Calculated properties

Compound & Space group & Theory & Lowest zone-center optical phonon frequency (negative if imaginary) [cm⁻¹] \\
\hline
CdZnSn2O6 & R3 & DFT (LDA) & 116.1 \\